DFT results

HSE06 gives zirconium incorporated on the tin sublattice in alpha-SnO (remark: a charge may not be stable; a further charge may be stable; this method missed its lab check) a highest stable defect charge state of 1 e.
DD-RSH-CAM gives an arsenic interstitial defect in anosovite-type Ta3N5 (remark: a lower state may be missing; a further charge may be stable; this method missed its lab check) a highest stable defect charge state of 3 e.